DFT results

1. NiPtGeSi [Pm], (010) biaxial strain, ε = -0.5%: DFT (PBE) volume 14.5 Å³/atom